DFT results

DFT (LDA) predicts that WSSe [P-3m1, #164] has a formation energy of -0.8 eV per atom.
PBE+U predicts that Hg2V2OF6 [I41/amd, #141] has a formation energy of -2.3 eV per atom.
DFT-PBE gives Hf3VCN3 [I4mm] (remark: doubtful) a formation energy of -1.3 eV per atom.
PET-OMAD-S (machine-learned potential) predicts that ZrTe [P-6m2, #187] has a formation energy of -1.0 eV per atom.
MACE-MPA-0 (machine-learned potential) predicts that ordered PbGe0.5Si2.5 [Cm, #8] has a formation energy of 0.3 eV per atom.
DFT-PBEsol gives CsPbBr2I [Imma, #74] (C2/m-ordered) a formation energy of -1.3 eV per atom.
DFT (LDA) gives FeSe [P4/nmm, #129] (remark: doubtful: it includes the strain energy of another functional's geometry) a formation energy of -0.3 eV per atom. As measured, FeSe (P4/nmm) has a formation enthalpy of -75.3 kJ/mol, or -0.39 eV/atom (298 K).
DFT-PBE predicts that Nb4Pt3P8 [P-4m2] has a formation energy of -0.5 eV per atom.
DFT-PBEsol predicts that GaBNSb [P3m1, #156] has a formation energy of 0.1 eV per atom.
PBE+D3 predicts that GaAl2N3 [Cm] (Cm order with 44% unlike pairs) (remark: doubtful: it includes the strain energy of another functional's geometry) has a formation energy of -1.1 eV per atom.
SevenNet-l3i5 (machine-learned potential) predicts that NbW3 [Fm-3m, #225] has a formation energy of -0.1 eV per atom.
rSCAN predicts that CsSrFe4As4 [C2/m, #12] (remark: doubtful: it includes the strain energy of another functional's geometry) has a formation energy of -0.3 eV per atom.